Computed values

- BaGeOF4 [Pbcm]: r2SCAN Ba RMS displacement per axis at 298 K 0.093 Å, Ge RMS displacement per axis at 298 K 0.076 Å, O RMS displacement per axis at 298 K 0.092 Å, F RMS displacement per axis at 298 K 0.113 Å